Calculated properties

PBEsol run on Mg2SnGeAs3P (P1) finished: longitudinal speed of sound in a polycrystal = 4.665 km/s, transverse speed of sound in a polycrystal = 2.440 km/s, elastic Debye temperature = 276.7 K
PBEsol run on barium zincate (Cmcm, orthorhombic), 10 GPa finished: lowest optical phonon at the zone centre (negative if imaginary) = 96.90 cm⁻¹, mean lattice thermal conductivity at 300 K = 7.125 W/(m K), mean lattice thermal conductivity at 300 K with a single isotope of each element = 7.194 W/(m K)